Computed values

Q: What does DFT-HSE06 give for VZrC (P2₁/m, no. 11)?
A: The min. optical phonon freq. at Γ (imag. as negative) is 161.7 cm-1.